Computed values

When La3Si2CO9F3 in Amm2 is calculated with DFT-r2SCAN (remark: doubtful: the cell and its end members may not have kept one structure), the alloy formation enthalpy from the P$\bar{6}$2m parent compounds LaCO$_{3}$F and LaSiO$_{3}$F is 10.32 meV/atom. We ran DFT-HSE06 on La$_{3}$SiC$_{2}$O$_{9}$F$_{3}$ in Amm2 (remark: doubtful: it includes the strain energy of another functional's geometry) and found that its alloy formation enthalpy from the P$\bar{6}$2m parent compounds LaCO$_{3}$F and LaSiO$_{3}$F is 11.51 meV/atom.